At the HSE06 hybrid DFT level, InGaP2 (Cmmm) (3 + 3 superlattice) shows a theoretical energy gap of 1.88 eV. Measurements on In0.5Ga0.5P (alloy) find a band gap of 1.99 eV (13 K, direct). According to HSE06 hybrid DFT, Zn$_{6}$CuGaTi$_{4}$ (P2/c, no. 13) (2/2 superlattice) has a theoretical energy gap of 0.00 eV. According to HSE06 hybrid DFT, TlZn$_{2}$Nb (P4/mmm, no. 123) has a DOS near E$_{F}$ (about ±0.4 eV) of 0.191 states/eV per atom. At the HSE06 hybrid DFT level, monoclinic Ag<sub>4</sub>SSe<sub>4</sub>Si<sub>2</sub>Te (Cm, #8) ((1,1) superlattice) shows a strong-absorption onset (α = 10 μm⁻¹) of 2.773 eV, an optical reflectivity at a wavelength of 589 nm of 23.53 %, an index of refraction at 589 nm of 2.883, an optical constant k at λ = 589 nm of 0.062, an index of refraction at 193 nm of 2.143 and an optical constant k at λ = 193 nm of 1.577.